DFT results

According to DFT-r2SCAN, Hf3C2N (P-3m1) has an average interband ε_2 from 800 to 2500 nm of 10.7, a volume-normalized absorption cross-section of a small spherical particle in water, averaged over λ = 700–1350 nm of 14.0 μm² per μm³ and a volume-normalized absorption cross-section of a small spherical particle in water, averaged over λ = 400–700 nm of 16.8 μm² per μm³. According to DFT-r2SCAN, In6Ga (P4/mmm) has an average interband ε_2 from 800 to 2500 nm of 88.4, a volume-normalized absorption cross-section of a small spherical particle in water, averaged over λ = 700–1350 nm of 1.0 μm² per μm³ and a volume-normalized absorption cross-section of a small spherical particle in water, averaged over λ = 400–700 nm of 4.4 μm² per μm³. At the DFT-r2SCAN level, ordered Ta0.5Nb0.5Re (Fm-3m) shows an average interband ε_2 from 800 to 2500 nm of 23.5, a volume-normalized absorption cross-section of a small spherical particle in water, averaged over λ = 700–1350 nm of 1.9 μm² per μm³ and a volume-normalized absorption cross-section of a small spherical particle in water, averaged over λ = 400–700 nm of 9.4 μm² per μm³. According to DFT-r2SCAN, Sc3GeSe2 (Immm) has an average interband ε_2 from 800 to 2500 nm of 4.1, a volume-normalized absorption cross-section of a small spherical particle in water, averaged over λ = 700–1350 nm of 9.4 μm² per μm³ and a volume-normalized absorption cross-section of a small spherical particle in water, averaged over λ = 400–700 nm of 15.0 μm² per μm³. According to DFT-r2SCAN, Ba2RhCd (P21/m) has an average interband ε_2 from 800 to 2500 nm of 20.3, a volume-normalized absorption cross-section of a small spherical particle in water, averaged over λ = 700–1350 nm of 6.9 μm² per μm³ and a volume-normalized absorption cross-section of a small spherical particle in water, averaged over λ = 400–700 nm of 18.9 μm² per μm³. According to DFT-r2SCAN, Zr9Ru (P4/m) has an average interband ε_2 from 800 to 2500 nm of 47.9, a volume-normalized absorption cross-section of a small spherical particle in water, averaged over λ = 700–1350 nm of 5.0 μm² per μm³ and a volume-normalized absorption cross-section of a small spherical particle in water, averaged over λ = 400–700 nm of 14.5 μm² per μm³. According to DFT-r2SCAN, YIrO5 (C2/c) has an average interband ε_2 from 800 to 2500 nm of 3.5, a volume-normalized absorption cross-section of a small spherical particle in water, averaged over λ = 700–1350 nm of 3.8 μm² per μm³ and a volume-normalized absorption cross-section of a small spherical particle in water, averaged over λ = 400–700 nm of 17.6 μm² per μm³. At the r²SCAN+D4 level, Sb4As2Te3 (P-3m1) shows an average interband ε_2 from 800 to 2500 nm of 96.9. According to DFT-r2SCAN, MgIrB (P6222) has an average interband ε_2 from 800 to 2500 nm of 18.4, a volume-normalized absorption cross-section of a small spherical particle in water, averaged over λ = 700–1350 nm of 5.0 μm² per μm³ and a volume-normalized absorption cross-section of a small spherical particle in water, averaged over λ = 400–700 nm of 10.9 μm² per μm³. At the DFT-r2SCAN level, VRuRh3Ir (Amm2) shows an average interband ε_2 from 800 to 2500 nm of 92.7, a volume-normalized absorption cross-section of a small spherical particle in water, averaged over λ = 700–1350 nm of 1.9 μm² per μm³ and a volume-normalized absorption cross-section of a small spherical particle in water, averaged over λ = 400–700 nm of 6.1 μm² per μm³. According to DFT-r2SCAN, Ba2Ti2O5 (P4/mmm) has an average interband ε_2 from 800 to 2500 nm of 13.2, a volume-normalized absorption cross-section of a small spherical particle in water, averaged over λ = 700–1350 nm of 19.2 μm² per μm³ and a volume-normalized absorption cross-section of a small spherical particle in water, averaged over λ = 400–700 nm of 14.8 μm² per μm³. According to DFT-r2SCAN, Y5Ru2Bi (I4/mcm) has an average interband ε_2 from 800 to 2500 nm of 34.4, a volume-normalized absorption cross-section of a small spherical particle in water, averaged over λ = 700–1350 nm of 5.5 μm² per μm³ and a volume-normalized absorption cross-section of a small spherical particle in water, averaged over λ = 400–700 nm of 15.2 μm² per μm³. According to r²SCAN+rVV10, InSnSb9 (R3m) has an average interband ε_2 from 800 to 2500 nm of 97.1, a volume-normalized absorption cross-section of a small spherical particle in water, averaged over λ = 700–1350 nm of 1.7 μm² per μm³ and a volume-normalized absorption cross-section of a small spherical particle in water, averaged over λ = 400–700 nm of 6.6 μm² per μm³. At the DFT-r2SCAN level, In2Bi3 (I-43d) shows an average interband ε_2 from 800 to 2500 nm of 75.0, a volume-normalized absorption cross-section of a small spherical particle in water, averaged over λ = 700–1350 nm of 2.6 μm² per μm³ and a volume-normalized absorption cross-section of a small spherical particle in water, averaged over λ = 400–700 nm of 11.7 μm² per μm³. At the DFT-r2SCAN level, MnPd4 (I4/m) shows an average interband ε_2 from 800 to 2500 nm of 57.6, a volume-normalized absorption cross-section of a small spherical particle in water, averaged over λ = 700–1350 nm of 3.7 μm² per μm³ and a volume-normalized absorption cross-section of a small spherical particle in water, averaged over λ = 400–700 nm of 14.4 μm² per μm³. According to DFT-r2SCAN, Ca7ZrIrZn (P4/nmm) has an average interband ε_2 from 800 to 2500 nm of 18.6, a volume-normalized absorption cross-section of a small spherical particle in water, averaged over λ = 700–1350 nm of 8.1 μm² per μm³ and a volume-normalized absorption cross-section of a small spherical particle in water, averaged over λ = 400–700 nm of 51.3 μm² per μm³. According to DFT-r2SCAN, Zr3GeO (Cmcm) has an average interband ε_2 from 800 to 2500 nm of 35.5, a volume-normalized absorption cross-section of a small spherical particle in water, averaged over λ = 700–1350 nm of 5.6 μm² per μm³ and a volume-normalized absorption cross-section of a small spherical particle in water, averaged over λ = 400–700 nm of 15.9 μm² per μm³. At the DFT-r2SCAN level, Ni2RhIr2 (Cmcm) shows an average interband ε_2 from 800 to 2500 nm of 86.0, a volume-normalized absorption cross-section of a small spherical particle in water, averaged over λ = 700–1350 nm of 2.3 μm² per μm³ and a volume-normalized absorption cross-section of a small spherical particle in water, averaged over λ = 400–700 nm of 8.5 μm² per μm³. According to DFT-r2SCAN, Ho5Si3C (P63/mcm) has an average interband ε_2 from 800 to 2500 nm of 22.2, a volume-normalized absorption cross-section of a small spherical particle in water, averaged over λ = 700–1350 nm of 6.5 μm² per μm³ and a volume-normalized absorption cross-section of a small spherical particle in water, averaged over λ = 400–700 nm of 15.3 μm² per μm³. At the DFT-r2SCAN level, Y3AuO (Cmcm) shows an average interband ε_2 from 800 to 2500 nm of 26.7, a volume-normalized absorption cross-section of a small spherical particle in water, averaged over λ = 700–1350 nm of 6.3 μm² per μm³ and a volume-normalized absorption cross-section of a small spherical particle in water, averaged over λ = 400–700 nm of 28.9 μm² per μm³. According to DFT-r2SCAN, Zr4Mo (I4/m) has an average interband ε_2 from 800 to 2500 nm of 44.5, a volume-normalized absorption cross-section of a small spherical particle in water, averaged over λ = 700–1350 nm of 4.9 μm² per μm³ and a volume-normalized absorption cross-section of a small spherical particle in water, averaged over λ = 400–700 nm of 12.4 μm² per μm³. According to DFT-r2SCAN, BaTi5N6 (P4/nmm) has an average interband ε_2 from 800 to 2500 nm of 13.9, a volume-normalized absorption cross-section of a small spherical particle in water, averaged over λ = 700–1350 nm of 11.3 μm² per μm³ and a volume-normalized absorption cross-section of a small spherical particle in water, averaged over λ = 400–700 nm of 21.6 μm² per μm³. According to DFT-r2SCAN, Rh2Ir (P63/mmc) has an average interband ε_2 from 800 to 2500 nm of 88.6, a volume-normalized absorption cross-section of a small spherical particle in water, averaged over λ = 700–1350 nm of 1.5 μm² per μm³ and a volume-normalized absorption cross-section of a small spherical particle in water, averaged over λ = 400–700 nm of 6.9 μm² per μm³. At the DFT-r2SCAN level, DyMgNi4 (F-43m) shows an average interband ε_2 from 800 to 2500 nm of 52.6, a volume-normalized absorption cross-section of a small spherical particle in water, averaged over λ = 700–1350 nm of 4.2 μm² per μm³ and a volume-normalized absorption cross-section of a small spherical particle in water, averaged over λ = 400–700 nm of 21.3 μm² per μm³. According to DFT-r2SCAN, MgPd5S (P4/mmm) has an average interband ε_2 from 800 to 2500 nm of 40.1, a volume-normalized absorption cross-section of a small spherical particle in water, averaged over λ = 700–1350 nm of 2.8 μm² per μm³ and a volume-normalized absorption cross-section of a small spherical particle in water, averaged over λ = 400–700 nm of 17.8 μm² per μm³. At the DFT-r2SCAN level, Hg2In3 (I-43d) shows an average interband ε_2 from 800 to 2500 nm of 84.1, a volume-normalized absorption cross-section of a small spherical particle in water, averaged over λ = 700–1350 nm of 1.7 μm² per μm³ and a volume-normalized absorption cross-section of a small spherical particle in water, averaged over λ = 400–700 nm of 8.8 μm² per μm³. According to DFT-r2SCAN, Na3Pd (Pnma) has an average interband ε_2 from 800 to 2500 nm of 21.6, a volume-normalized absorption cross-section of a small spherical particle in water, averaged over λ = 700–1350 nm of 8.1 μm² per μm³ and a volume-normalized absorption cross-section of a small spherical particle in water, averaged over λ = 400–700 nm of 60.9 μm² per μm³. According to DFT-r2SCAN, CdPb (I41md) has an average interband ε_2 from 800 to 2500 nm of 57.4, a volume-normalized absorption cross-section of a small spherical particle in water, averaged over λ = 700–1350 nm of 2.5 μm² per μm³ and a volume-normalized absorption cross-section of a small spherical particle in water, averaged over λ = 400–700 nm of 10.1 μm² per μm³. At the DFT-r2SCAN level, Ta2Zn3Al14Si (P4/mmm) shows an average interband ε_2 from 800 to 2500 nm of 89.9, a volume-normalized absorption cross-section of a small spherical particle in water, averaged over λ = 700–1350 nm of 1.8 μm² per μm³ and a volume-normalized absorption cross-section of a small spherical particle in water, averaged over λ = 400–700 nm of 7.1 μm² per μm³. According to DFT-r2SCAN, Fe2Pd3 (Cmcm) has an average interband ε_2 from 800 to 2500 nm of 29.3, a volume-normalized absorption cross-section of a small spherical particle in water, averaged over λ = 700–1350 nm of 5.4 μm² per μm³ and a volume-normalized absorption cross-section of a small spherical particle in water, averaged over λ = 400–700 nm of 12.9 μm² per μm³. According to DFT-r2SCAN, K6O (P63/m) has an average interband ε_2 from 800 to 2500 nm of 3.1, a volume-normalized absorption cross-section of a small spherical particle in water, averaged over λ = 700–1350 nm of 67.1 μm² per μm³ and a volume-normalized absorption cross-section of a small spherical particle in water, averaged over λ = 400–700 nm of 24.5 μm² per μm³. At the DFT-r2SCAN level, La2Ni2In (P4/mbm) shows an average interband ε_2 from 800 to 2500 nm of 41.4, a volume-normalized absorption cross-section of a small spherical particle in water, averaged over λ = 700–1350 nm of 5.3 μm² per μm³ and a volume-normalized absorption cross-section of a small spherical particle in water, averaged over λ = 400–700 nm of 17.2 μm² per μm³.